Calculated properties

With DFT (PBEsol), we obtain for CaHe2ZrF6 [Fm-3m] (remark: doubtful) a m$_h$* (harmonic average over directions) of 4.559 m_0.
With DFT (PBEsol), we obtain for CdIn$_2$P$_4$Si [I-42m] a m$_h$* (harmonic average over directions) of 0.337 m_0, a Hill shear modulus of 35.48 GPa, a Young's modulus E in the Hill approximation of 91.73 GPa, a C11 of 107.6 GPa, a C12 of 55.85 GPa and a C13 of 59.27 GPa.
Calculations on Na6OTe2 [Fm-3m] with DFT-LDA (remark: doubtful) yield a m$_h$* (harmonic average over directions) of 0.816 m_0.
With DFT (PBEsol), we obtain for AlInTe$_4$Zn [I-4] a m$_h$* (harmonic average over directions) of 0.222 m_0, a Hill shear modulus of 17.98 GPa, a Young's modulus E in the Hill approximation of 45.13 GPa, a C11 of 46.18 GPa and a C12 of 20.00 GPa.
Calculations on HgPbS [Pmn21] with HLE16 yield a m$_h$* (harmonic average over directions) of 0.418 m_0.
Calculations on GaLiO$_4$Zn$_2$ [I-42m] with DFT (PBEsol) yield a m$_h$* (harmonic average over directions) of 0.776 m_0, a Hill shear modulus of 41.75 GPa, a Young's modulus E in the Hill approximation of 111.9 GPa, a C11 of 140.7 GPa and a C12 of 98.02 GPa.
Calculations on Sr2AuO2F [R-3m] with TASK (remark: doubtful) yield a m$_h$* (harmonic average over directions) of 6.184 m_0.
With HSE06 hybrid DFT, we obtain for MnNa$_2$Se$_4$Sn [I-4] (remark: doubtful: it relaxed to a cell whose proportions differ from the given one's by over 8%) a m$_h$* (harmonic average over directions) of 0.834 m_0 and a largest single-site spin moment (m$_{max}$) of 4.533 Bohr magnetons.
With r2SCAN meta-GGA, we obtain for Al$_2$As$_4$BGa [P3m1] a m$_h$* (harmonic average over directions) of 0.191 m_0.
Calculations on Cd$_2$MgS$_3$ [P3m1] with DFT (PBEsol) yield a m$_h$* (harmonic average over directions) of 0.395 m_0.
With DFT (PBEsol), we obtain for LaMnO$_6$Sb [P312] (remark: doubtful: two programs disagree under PBEsol) a m$_h$* (harmonic average over directions) of 3.498 m_0.
With r2SCAN meta-GGA, we obtain for SbSe$_3$Si [R-3] a m$_h$* (harmonic average over directions) of 0.579 m_0.
Calculations on Ba$_2$GeI$_6$ [R-3m] with r2SCAN+D3(BJ) yield a m$_h$* (harmonic average over directions) of 1.302 m_0.
With revTPSS, we obtain for CaMgO$_6$Ti$_2$ [R3] (remark: doubtful) a m$_h$* (harmonic average over directions) of 1.965 m_0.
Calculations on Ba$_2$CdS$_4$Sr [P2/m] with MS-B86bl yield a m$_h$* (harmonic average over directions) of 0.687 m_0.
Calculations on Ba$_2$LaSe$_6$Ta [R-3] with r2SCAN+D3(BJ) yield a m$_h$* (harmonic average over directions) of 0.363 m_0.
Calculations on Hg$_2$Mg$_2$S$_5$Zn [R3m] with DFT (PBEsol) yield a m$_h$* (harmonic average over directions) of 0.271 m_0, a Hill shear modulus of 18.17 GPa, a Young's modulus E in the Hill approximation of 49.60 GPa, a C11 of 89.66 GPa and a C12 of 47.57 GPa.
With r2SCAN meta-GGA, we obtain for BiCu$_2$O$_4$Y [P-3m1] (1/1 superlattice) a m$_h$* (harmonic average over directions) of 1.679 m_0 and a median photon energy of the optical transitions of 5.513 eV.
Calculations on NaAgSeTe2 [C2/c] with HSE06 hybrid DFT yield a m$_h$* (harmonic average over directions) of 0.451 m_0 and a highest Γ-point phonon frequency of the simulation cell of 208.8 cm^-1.
With r2SCAN meta-GGA, we obtain for GaIn$_2$P$_3$ [Cmc2$_1$] a m$_h$* (harmonic average over directions) of 0.238 m_0.
Calculations on AuClO$_2$Sr$_2$ [R-3m] with WC (remark: doubtful) yield a m$_h$* (harmonic average over directions) of 5.686 m_0.
With DFT-LDA, we obtain for CsNaK2I4 [P2/m] a m$_h$* (harmonic average over directions) of 0.849 m_0.
Calculations on KScS2 [P-3m1] with BEEF-vdW yield a m$_h$* (harmonic average over directions) of 0.543 m_0, a Hill shear modulus of 28.86 GPa, a Young's modulus E in the Hill approximation of 71.85 GPa, a C11 of 93.25 GPa and a C12 of 29.01 GPa.
With rev-vdW-DF2, we obtain for ClLi$_4$N [R-3m] (under biaxial strain of -0.5% in the (0001) plane) (remark: doubtful) a m$_h$* (harmonic average over directions) of 0.975 m_0.